Simulation summary

Calculations on the point defect In$_\text{Ti}$ in α-TiCr$_2$ (on 1 of 8 sublattice sites) with LAK yield a near-Fermi-level density of states (DOS, window half-width ≈ 0.4 eV) of 0.690 states/eV per atom.
With hybrid DFT (HSE06), we obtain for the point defect Ba$_\text{Si}$[0] in trigonal BaSi$_2$ (space group P-3m1) (calculated in a cell of 54 atoms) a near-Fermi-level density of states (DOS, window half-width ≈ 0.4 eV) of 0.264 states/eV per atom.